First-principles data

At the r2SCAN level, Mn substituting for Ru (next to 11 Cu and 1 Ru) in Ru3Cu8 (C2/m) (1 in 9) shows a density of states within about 0.4 eV of the Fermi level of 0.760 states/eV per atom, a spin polarisation near the Fermi level of 5.92 %, a net spin moment of the cell of 5.754 μB and a largest spin moment on one atom of 3.913 μB. At the r2SCAN+D3(BJ) level, a neutral Pd vacancy defect (Vac_Pd) (11-fold site) in hexagonal Pd6CaAs4 (P-6m2) (33-atom cell) shows a density of states within about 0.4 eV of the Fermi level of 0.498 states/eV per atom. According to PBEsol, monoclinic Pt3Pd5Te12 (Pm) has a density of states within about 0.4 eV of the Fermi level of 0.406 states/eV per atom and an energy of mixing from Pt2Te3 and Pd2Te3 in the R-3m structure of 9.241 meV/atom. According to HISS, a neutral In vacancy defect (Vac_In) (6-fold site) in rhombohedral ordered Sn0.5Ge0.5In2Se4 (R3m) (28-atom cell) has a density of states within about 0.4 eV of the Fermi level of 0.155 states/eV per atom. According to r2SCAN+SOC, Sn replacing Al (Sn_Al) in hexagonal Al3NiIr2Ti3 (P-62m) (1 in 9) has a density of states within about 0.4 eV of the Fermi level of 0.374 states/eV per atom. According to r2SCAN+SOC, monoclinic Bi4Ba3Li4 (C2/m) has a density of states within about 0.4 eV of the Fermi level of 0.140 states/eV per atom. According to r2SCAN, Ta replacing Sc (Ta_Sc) in tetragonal In3Sc2La (P4/mmm) (1 in 8) has a density of states within about 0.4 eV of the Fermi level of 0.813 states/eV per atom. At the SOGGA level, hexagonal SnY4N2S (P-6m2) shows a density of states within about 0.4 eV of the Fermi level of 0.329 states/eV per atom.